{"formula": "PbPd2Lu2", "sg": "P4/mbm, tetragonal", "case": "r2SCAN-relaxed structure", "xc": "HSE06 + Boltzmann transport with a constant mean free path", "remark": "the same calculation in r2SCAN missed its lab check", "ordinary weak-field Hall coefficient at 295 K (negative if electron-like) (field along a) [×10⁻¹⁰ m³/C]": 0.394, "ordinary weak-field Hall coefficient at 295 K (negative if electron-like) (field along c) [×10⁻¹⁰ m³/C]": -1.14, "ordinary weak-field Hall coefficient at 295 K (negative if electron-like) (averaged over directions) [×10⁻¹⁰ m³/C]": -0.117}
{"formula": "first transition state in the aqueous cleavage of the Si-O bond of Si(OSiH3)(OH)2-OSiH3 (a cluster model of SiO2) by water (helped by acetic acid)", "case": "3 further explicit waters, etchant at 1 mol/L, associative path; at this point: Si-O forms", "xc": "B3LYP-D4/C-PCM", "Si-O distance (bond to the leaving group) [Å]": 1.704, "magnitude of the imaginary frequency [cm-1]": 107, "Si-O distance (forming bond) [Å]": 2.241, "angle between the forming bond and the bond to the leaving group [degrees]": 177}
{"formula": "amorphous HfO2 with 6.7 OH per nm²", "case": "reaction MoCl5 → MoCl4* + Cl* at a full inhibitor layer of (dimethylamino)trimethylsilane (bound by SiMe3(NMe2) + H* → SiC3H9* + C2H7N; 2.5 per nm²), 1.19 nm² cell, gas at 10 Pa", "xc": "transition-state theory on optB88-vdW//r2SCAN+rVV10", "remark": "not checked against measurements; one patch of a glass that a learned potential made; with estimated vibrations", "log10 of the rate constant of the reaction from the adsorbed state in s⁻¹ (400 °C)": 1.5}
{"formula": "bare Pnma-NiSi(010) (shortest cell edge along b)", "case": "surface Si atom (bonded to 4 Ni and Si, and to Cl and Ta of the adsorbate; level with the adsorbate-free surface's top heavy atom) beside intact adsorbed TaCl5, adsorbed at an areal density of 0.89/nm²", "xc": "r2SCAN on r2SCAN+rVV10 geometries", "remark": "the thin slab distorts; the surface is metastable, as it has a lower form; at best metastable, as a reacted form is lower", "Bader charge of Si (ground state) [e]": 0.73, "Bader charge of Si (with the core hole, counting its charge) [e]": -0.01}
{"formula": "I atom loss from gaseous PI2 to form PI", "xc": "PBE0-D3(BJ)//ωB97X-D3(BJ)", "remark": "not checked against measurements", "bond dissociation energy at 0 K [eV]": 2.12}
{"formula": "InAs", "sg": "F-43m", "case": "90° Shockley partial, Burgers vector 1/6⟨112⟩, line along ⟨110⟩, glide plane (111), core structure: glide set, with the double-period reconstruction, dipole array with cores 21 Å apart", "xc": "LAK on r2SCAN geometries", "remark": "not checked against measurements; a filled level lies in the conduction band, which a lone core would probably empty", "line energy (core, elastic and stacking fault parts, mean of the As and In cores) [eV/Å]": 0.468}
{"formula": "[MoCl5···Si(CH3)(OSiH3)3]‡ transition state on the gas-phase pathway to Mo(CH3)Cl4 + SiCl(OSiH3)3", "case": "doublet path; second reactant: a molecular model of a methyl; surface modeled: a low-k organosilicate", "xc": "ωB97X-D3(BJ)", "Si-Cl distance (forming bond) [Å]": 2.64, "Si-Cl Mayer bond order (forming bond)": 0.41}
{"formula": "ZnO", "case": "lithium substitutional on zinc (LiZn), net magnetization 1 μB (q = 0), 0 μB (q = -1)", "xc": "DD-r2SCAN", "remark": "this level is far from its measurements; such barriers missed their lab check, and real ones can be far lower", "classical capture barrier from the configuration-coordinate curves (electron capture at charge 0) [eV]": 0.45}
{"formula": "Si", "case": "rhodium at an interstitial site (Rh_i), net magnetization 2 μB (q = +1), 1 μB (q = 0)", "xc": "HSE06", "transition level above valence band (+1/0) [eV]": 0.17, "transition level below conduction band (+1/0) [eV]": 0.97}
{"formula": "a-InGaZnO4 (cooling rate 3 K/ps)", "case": "Zn atom (bonded to 4 O; 3.79 Å from the defect) at an O vacancy holding one H (charge -1; as H on metal; the missing O was bonded to 1 In and 2 Ga; nearest metals Ga at 1.6 Å, In at 1.6 Å, Ga at 2.2 Å, In at 3.1 Å and Ga at 3.6 Å)", "xc": "r²SCAN", "remark": "not checked against measurements; a learned potential made the glass; metals trap two of the electrons, and in HSE06 such forms are almost never as stable as charge +1; without the cell's charged background, about 0.2 eV higher per unit of positive charge; with the core hole its sign may differ", "initial-state Zn 1s binding-energy shift (relative to its element's mean in the defect-free film) [eV]": -0.25, "initial-state Zn 1s binding-energy shift (relative to the same atom without the defect) [eV]": -0.12}
{"formula": "pristine (100) surface of TiN", "case": "tricarbonyl(trimethylenemethane)ruthenium adsorbed on a full inhibitor layer of 1,2,4-triazole (bound by triazole → C2H2N3* + ½ H2; 5.6 per nm²), simulation cell cross-section 1.78 nm²", "xc": "optB88-vdW//r2SCAN+rVV10", "remark": "not checked against measurements", "molecular adsorption energy (negative if bound) [eV]": -0.74}
{"formula": "Ga dangling bond (backed by three As) with added H near the interface of HfO2 on GaAs(110)", "case": "interface 1 (upper (110) face of GaAs under HfO2), 0.9 Å into GaAs", "xc": "r²SCAN", "remark": "one site in one model; this method missed its lab check", "Ga-H bond length (charge state 0) [Å]": 1.561, "harmonic Ga-H stretch wavenumber (charge state 0) [cm-1]": 1909, "anharmonic Ga-H stretch wavenumber (charge state 0) [cm-1]": 1846, "harmonic Ga-D stretch wavenumber (charge state 0) [cm-1]": 1360, "anharmonic Ga-D stretch wavenumber (charge state 0) [cm-1]": 1328}
{"formula": "gaseous SiBr(OMe)3", "case": "name: bromotrimethoxysilane", "xc": "B2GP-PLYP-D3(BJ)//ωB97X-D3(BJ)", "remark": "not checked against measurements; the ion is at best metastable", "adiabatic electron affinity [eV]": -0.53, "anion vertical detachment energy [eV]": 1.89}
{"formula": "bare W(110) versus methylated amorphous SiO2 (a model of SiOCH), with 2.8 Si-CH3 and 1.4 OH per nm²", "case": "initial uptake of bis(ethylcyclopentadienyl)ruthenium after the inhibitor bis(dimethylamino)dimethylsilane (100 Pa; a layer with a one-molecule gap in each cell wherever it stays, which leaves SiOCH with none), precursor at 10 Pa", "xc": "transition-state theory on optB88-vdW//r2SCAN+rVV10 (no better than guessing on published processes)", "remark": "r2SCAN+rVV10 missed its lab check on sticking probabilities; first steps on ideal surfaces, not a film's selectivity; one patch of a glass that a learned potential made; the slab may have a lower form; this approach missed its lab check on selectivity; uptake on SiOCH may be too high; uptake on W(110) may be too high", "log10 of the uptake rate on W(110) over that on SiOCH (250 °C)": 14.7, "log10 of the uptake rate on W(110) over that on SiOCH (350 °C)": 12.4}
{"formula": "the reaction Ta(HCl)(NH)* → Ta(NH)* + HCl* on N-terminated ε-TaN(10-11)", "xc": "rev-vdW-DF2", "remark": "this method missed its lab check; a lower path, on which other bonds change too, may exist; a reactant or product has no intact minimum; further bonds break past the saddle", "activation barrier from the adsorbed reactant [eV]": 0.59}
{"formula": "aqueous-phase ligand exchange [Co(H2O)6]²⁺ + H2PO2⁻ → [Co(H2PO2)(H2O)5]⁺ + H2O", "case": "ligand, in any protonation state: hypophosphite", "xc": "LC-ωPBE-D3(BJ)/SMD//B3LYP-D4 with no outer waters", "remark": "the same calculation in ωB97M-V/SMD missed its lab check; the method's mean absolute error on like measurements is 8.8 log units", "log10 of the binding constant at 25 °C": 6.6}